Calculated properties

ordered Ta0.5Nb0.5P (space group Fmm2) by PET-OMat-S (machine-learned potential) => shear modulus (Hill average) 123.0 GPa, Young's modulus (Hill average) 305.1 GPa, highest zone-centre vibration of the computed cell 393.3 cm⁻¹, energy relative to the Pmm2 order 0.115 meV/atom
Al1 Co1 Pt2 (space group R3m) by EAM (force field) => shear modulus (Hill average) 60.64 GPa, Young's modulus (Hill average) 165.2 GPa, elastic constant C11 307.6 GPa, elastic constant C12 171.3 GPa, elastic constant C13 143.7 GPa, elastic constant C33 270.7 GPa
BaSrHf2O6 (space group Fm-3m) by MACE-MPA-0 (machine-learned potential) => shear modulus (Hill average) 98.66 GPa, Young's modulus (Hill average) 246.1 GPa, elastic constant C11 316.9 GPa, elastic constant C12 84.76 GPa, elastic constant C44 88.49 GPa, Poisson's ratio (Hill average) 0.247
C6 Si5 Sn1 (space group P3m1) by PET-MAD-S 1.6 (machine-learned potential) => shear modulus (Hill average) 151.8 GPa, Young's modulus (Hill average) 362.2 GPa, elastic constant C11 419.4 GPa, elastic constant C12 107.6 GPa, elastic constant C13 59.14 GPa, elastic constant C33 480.1 GPa
Hf1 Mg4 S8 Ti1 (space group P222_1) by MACE-MPA-0+D3(BJ) (machine-learned potential) => shear modulus (Hill average) 16.88 GPa, Young's modulus (Hill average) 46.88 GPa, Poisson's ratio (Hill average) 0.389, longitudinal speed of sound in a polycrystal 5.229 km/s, transverse speed of sound in a polycrystal 2.232 km/s, elastic Debye temperature 275.3 K
Ag4 Cu1 Ni1 Sn2 (space group Pm) by MACE-MPA-0 (machine-learned potential) => shear modulus (Hill average) 21.96 GPa, Young's modulus (Hill average) 60.46 GPa
Ir2 Ni1 Si6 (space group I4/mmm) by PET-OMat-S (machine-learned potential) => shear modulus (Hill average) 36.39 GPa, Young's modulus (Hill average) 101.8 GPa, elastic constant C11 216.3 GPa, elastic constant C12 117.7 GPa, elastic constant C13 158.0 GPa, elastic constant C33 215.1 GPa
Al1 Be2 Ga1 Ir4 (space group R-3m) by PET-OMat-S (machine-learned potential) => shear modulus (Hill average) 111.2 GPa, Young's modulus (Hill average) 288.3 GPa, elastic constant C11 379.7 GPa, elastic constant C12 160.2 GPa, elastic constant C13 169.9 GPa, elastic constant C33 363.7 GPa
zinc oxide (space group R-3m), same cell size and shape as NiO by GGA-PBEsol => shear modulus (Hill average) 96.52 GPa, Young's modulus (Hill average) 261.6 GPa, elastic constant C11 423.6 GPa, elastic constant C12 233.1 GPa, elastic constant C13 246.6 GPa, elastic constant C33 407.7 GPa [experiment: unstrained ZnO (P63mc): shear modulus 47 GPa, Young's modulus 125 GPa (polycrystal, 298 K)]
Ge1 Hf2 O10 Zr2 (space group R-3m) by MACE-MPA-0 (machine-learned potential) => shear modulus (Hill average) 88.84 GPa, Young's modulus (Hill average) 236.4 GPa, elastic constant C11 354.1 GPa, elastic constant C12 157.4 GPa, elastic constant C13 197.8 GPa, elastic constant C33 280.7 GPa
Br3 P1 Sc2 (space group P4/mmm) by MACE-MPA-0 (machine-learned potential) => shear modulus (Hill average) 31.81 GPa, Young's modulus (Hill average) 79.31 GPa, elastic constant C11 112.4 GPa, elastic constant C12 25.06 GPa, elastic constant C13 8.43 GPa, elastic constant C33 163.5 GPa
ordered Ba0.5Sr0.5F2 (space group R-3m) by optB88-vdW => shear modulus (Hill average) 30.33 GPa, Young's modulus (Hill average) 80.38 GPa, elastic constant C11 115.6 GPa, elastic constant C12 58.54 GPa, elastic constant C13 55.98 GPa